First-principles data

r²SCAN+D4 gives CuSbI (space group P-3m1, no. 164) an atomic volume of 30.1 Å^3/atom.
HSE06 gives K3WP3 (space group Cmce, no. 64) a calculated electronic band gap of 0.00 eV.
r²SCAN+rVV10 gives AlTe2 (space group C2/m, no. 12) a formation energy per atom of -0.32 eV per atom.
r2SCAN gives β-V2N a formation energy per atom of -1.09 eV per atom. Experimentally, V2N (P-31m) has a formation enthalpy of -264.5 kJ/mol, or -0.9138 eV/atom (298 K).
PBEsol gives MgO: MgO with 1 C, 2 O, 1 Ti and 1 H added, and 1 Mg removed, in charge state +1, structure 0f9ae7 an energy referenced to the starting point of 0.43 eV.
r2SCAN gives the (010) surface of CaYSi2 (space group Pmn21) a surface energy of 1.12 J/m2.
r2SCAN predicts that interstitial hydrogen in YAlO3 (space group Pnma, no. 62) has a H binding energy (one added atom) of -3.53 eV, a relaxation volume of one H interstitial of 3.8 Å³ and a ΔM_tot of the cell on adding one H atom of 1 Bohr magnetons.
r2SCAN predicts that BaY2PtO5 (space group P4/mbm, no. 127) has a magnetic moment of 0.00 μB per atom.
HSE06 predicts that BaAg4S3 (space group Cmcm, no. 63) has a calculated direct gap E_g^dir of 1.82 eV.
r2SCAN predicts that Hf3WC4 (space group Cmmm, no. 65) has a calculated electronic band gap of 0.00 eV.
r²SCAN+rVV10 gives TlSbF8 (space group P-1, no. 2) a calculated electronic band gap of 3.60 eV.
r²SCAN-D4 predicts that Mg-MOF-74 with Mn substituted at 3 of the six metal sites and Cl on the linker rings has a host–guest binding energy for PH3 of 71.2 kJ mol⁻¹, a density (calc.) of 1.26 g/cm3 and a maximum free sphere diameter D_f of 8.5 Å.
r²SCAN+rVV10 gives Hf2ReAu (space group Fm-3m, no. 225) a formation energy per atom of -0.41 eV per atom.
r2SCAN gives the (331) surface plane of NaPaIr2 (space group Fm-3m, no. 225) a surface energy of 0.98 J/m2.
r2SCAN predicts that CuMgO2 (space group C2/m, no. 12) has a magnetic moment of 0.00 μB per atom.
optB86b-vdW predicts that InGaSe3 (space group P-3m1, no. 164) has a formation energy per atom of -0.51 eV per atom.
PBEsol predicts that AlP/Si with a cation-terminated interface at +1% strain has an abs(ε_barrier) of 0.335 %.
r²SCAN+rVV10 gives a neutral chlorine monovacancy in KTl2InCl4 (space group Imm2, no. 44) (Cl-rich) a formation energy of 3.70 eV.
r2SCAN gives Rh2NiGe (space group Fm-3m) an atomic volume of 12.9 Å^3/atom.
LDA predicts that Si-containing Ge(001) at +1% strain in equilibrium with a reservoir of Bi at Δμ = −0.04 eV has a γ of 0.473 J/m2, a clearing chemical potential of -0.631 eV, an avg. surface stress of -0.169 N/m, a distance in μ from phase coexistence of 0.59 eV and a ΔE (segregation) of 0.0876 eV.
r²SCAN+rVV10 predicts that natrite (Na2CO3) has a volumetric mass density of 2.66 g/cm3 and a cohesive energy (E_coh) of 5.00 eV per atom. In the lab, Na2CO3 (C2/m) shows a density of 2.54 g/cm³ (298 K) and a cohesive energy of 2809.5 kJ/mol (enthalpy of atomisation at 298.15 K).
r2SCAN gives Zr4Ir4Sn2Sb2O (space group Cmm2) (no spin) a formation energy per atom of -0.97 eV per atom.
r²SCAN+rVV10 predicts that Sc2O2Se (space group P-3m1, no. 164) has a formation energy per atom of -3.27 eV per atom.
r²SCAN+rVV10 gives CsPt5GaTe2 (space group P4/mmm, no. 123) a calculated electronic band gap of 0.00 eV.